First-principles data

r²SCAN+rVV10 predicts that the Ti (10-10)–single-layer GaSe interface (remark: the sheet didn't stay whole) has a unrelaxed work of separation of 5.758 J/m², a spacing of 1.231 Å, a work function of the contact of 3.897 eV and a change of vacuum level on adding the sheet of 1.354 eV.

r²SCAN+rVV10 gives the NiTe2–single-layer Bi2Te3 interface a unrelaxed work of separation of 0.292 J/m², a spacing of 3.388 Å, a work function of the contact of 4.661 eV and a change of vacuum level on adding the sheet of -0.076 eV.

r²SCAN+rVV10 gives the Ca2N–single-layer SnO interface (remark: the sheet didn't stay whole) a unrelaxed work of separation of 1.548 J/m², a spacing of 2.931 Å, a work function of the contact of 3.572 eV and a change of vacuum level on adding the sheet of 0.112 eV.

r²SCAN+rVV10 predicts that monolayer MoSSe (S side down) on Mo(100) (remark: the sheet didn't stay whole) has a unrelaxed work of separation of 2.927 J/m², a spacing of 2.041 Å, a work function of the contact of 3.908 eV and a change of vacuum level on adding the sheet of 0.375 eV.